DFT results

- amorphous In-Zn oxide (In:Zn = 1:5), O atom (bonded to 1 In and 3 Zn; 3.97 Å from the defect) at an O vacancy holding two H (charge +2; as one H on metal and a hydroxyl; the missing O was bonded to 2 In and 2 Zn; nearest metals Zn at 1.8 Å, In at 2.4 Å, In at 2.4 Å, Zn at 2.8 Å and Zn at 3.6 Å): HSE06 on r2SCAN geometries (remark: such values missed their lab check; a learned potential made the glass) ¹⁷O NMR quadrupolar coupling parameter C_Q 1.97 MHz
- tetragonal perovskite TiBaO₃, Ag dopant on a Ba site (AgBa), dopant-favourable growth limit, (Δμ_Ag, Δμ_Ba) = (0, -5.78) eV with respect to the elements: r2SCAN with HSE06 band edges (remark: the perfect host is probably unstable at 0 K; not checked against measurements) E_f(q = +1, E_F = E_VBM) 1.05 eV, E_f(q = -1, E_F = E_VBM) 2.90 eV, formation energy (E_F = E_g/2) 1.25 eV
- antipolar orthorhombic (Pbca) Hf₀.₇₅Zr₀.₂₅O₂ doped with 6.25 cat.% Ca, charge-compensated by oxygen vacancies on 3.12% of the O sites, zero pressure, one Hf₂₃Zr₇Ca₂O₆₂ SQS: HSE06 on r2SCAN+rVV10 geometries (remark: not checked against measurements) theoretical bandgap (counting any defect levels) 5.35 eV
- clean (110) surface of tantalum, C atom (in CH3; bonded to 3 H, and to 3 Ta of the surface; one of 2 alike) of reacted InMe3 (split into CH3In (on Ta) and 2 × CH3 (on Ta)), adsorbed at a surface density of 0.81 × 10¹⁴ per cm²: PBEsol ΔSCF on r2SCAN+rVV10 geometries (remark: not checked against measurements; other products may be lower) chemical shift ΔE_b of the C 1s core level, vacuum-referenced by adding the adsorbate-free surface's work function, relative to C bound to 3 H and In in an isolated In(CH3)3 molecule -0.34 eV